Simulation summary

With r2SCAN0, we obtain for Rb16Hg7PdF32 [P4/mmm] a mean atomic volume of 20 Å³ per atom.
With DFT (r2SCAN), we obtain for orthorhombic LiCrTiO₄ [Imma] a heat of formation of -2.8 eV atom⁻¹.